- bare Ru(0001), C atom (in C6H6N; bonded to H and 2 C, and to Ru of the surface; C-C 1.43 to 1.44 Å, C-surface Ru 2.17 Å; one of 3 alike) of the adsorbed product of the step aniline → NHPh* + H* (aniline dissociates at a bond to H), coverage 0.99 per nm²: PBEsol ΔSCF on r²SCAN+rVV10 geometries (remark: not checked against measurements; the product may have lower forms) core-level C 1s binding-energy shift (relative to C bonded to H and 2 C in gaseous aniline, 1.39 and 1.40 Å from its heavy neighbours, after adding the adsorbate-free surface's work function) -0.50 eV
- clean Ir(111) surface, C atom (in C2H6Ga; bonded to 3 H and Ga; one of 2 alike) of the adsorbed product of the step GaMe3 → GaMe2* + Me*, adsorbed at a surface density of 0.98 × 10¹⁴ per cm²: RPBE ΔSCF on r²SCAN+rVV10 geometries (remark: not checked against measurements; the product may have lower forms) core-level C 1s binding-energy shift (relative to C bonded to 3 H and Ga in gaseous GaMe3, after adding the adsorbate-free surface's work function) -1.44 eV
- CoSi2(111) without adsorbates, its outer trilayer consisting of one Co plane between two Si planes, C atom (in C3H5O; bonded to 2 H and 2 C) of reacted EtCOOH (split into C3H5O (on Co and Si) and OH (on Si)), adsorbed at a surface density of 0.91 × 10¹⁴ per cm²: r²SCAN ΔSCF on r²SCAN+rVV10 geometries (remark: not checked against measurements; other products may be lower) core-level C 1s binding-energy shift (relative to C bonded to 2 H and 2 C in gaseous EtCOOH, after adding the adsorbate-free surface's work function) -1.79 eV, initial-state part of the C 1s shift (relative to C bonded to 2 H and 2 C in gaseous EtCOOH, after adding the adsorbate-free surface's work function) 0.55 eV, final-state (screening) part of the C 1s shift (relative to C bonded to 2 H and 2 C in gaseous EtCOOH, after adding the adsorbate-free surface's work function) -2.34 eV
- amorphous SiO2 with 4.1 OH per nm², C atom (in a molecule with no bond to the surface; bonded to 2 H, C and Ga; one of 3 alike) of intact adsorbed GaEt3, coverage 0.69 per nm²: HSE06 ΔSCF on r²SCAN+rVV10 geometries (remark: not checked against measurements; one small patch, and a learned potential made the glass; the surface is metastable, as it has a lower form) core-level C 1s binding-energy shift (relative to C bonded to 2 H, C and Ga in gaseous GaEt3) -1.31 eV
- clean NiSi(010) surface (indexed in Pnma with b as the shortest axis), C atom (bonded to H and C, and to Si of the surface; one of 2 alike) of intact adsorbed C2H2, adsorbed at a surface density of 0.89 × 10¹⁴ per cm²: RPBE ΔSCF on r²SCAN+rVV10 geometries (remark: not checked against measurements; the thin slab distorts; the surface is metastable, as it has a lower form) core-level C 1s binding-energy shift (relative to C bonded to H and C in gaseous C2H2, after adding the adsorbate-free surface's work function) -3.55 eV
- clean Mo(110) surface, C atom (bonded to 3 H and Pt, and to 2 Mo of the surface) of intact adsorbed Pt(MeCp)Me3, adsorbed at a surface density of 0.89 × 10¹⁴ per cm²: r²SCAN ΔSCF on r²SCAN+rVV10 geometries (remark: not checked against measurements; partly dissociated, with a bond stretched by over 18%) core-level C 1s binding-energy shift (relative to C bonded to 3 H and Pt in gaseous Pt(MeCp)Me3, after adding the adsorbate-free surface's work function) -0.69 eV, initial-state part of the C 1s shift (relative to C bonded to 3 H and Pt in gaseous Pt(MeCp)Me3, after adding the adsorbate-free surface's work function) 1.96 eV, final-state (screening) part of the C 1s shift (relative to C bonded to 3 H and Pt in gaseous Pt(MeCp)Me3, after adding the adsorbate-free surface's work function) -2.65 eV
- amorphous HfO2 with 6.7 OH per nm², C atom (bonded to 3 H and N; one of 3 alike) of intact adsorbed NMe3, coverage 0.84 per nm²: PBEsol ΔSCF on r²SCAN+rVV10 geometries (remark: not checked against measurements; one small patch, and a learned potential made the glass) core-level C 1s binding-energy shift (relative to C bonded to 3 H and N in gaseous NMe3) -1.02 eV
- SiO2 on 4H-SiC(11-20), C atom (bonded to 4 Si at 1.82 to 1.88 Å; 1.8 Å from the defect's centre; 2.3 Å into the 4H-SiC from the interface) at a Si dangling bond (backed by three C) (charge 0; spin moment 1 μB; 0.8 Å into the 4H-SiC from the interface) in a stack: PBEsol ΔSCF on HSE06 geometries (remark: atoms' shifts narrowly missed their lab check; one small model of the interface; the mean of any spin-split line) core-level C 1s binding-energy shift (relative to the mean line inside the 4H-SiC without the defect) -0.13 eV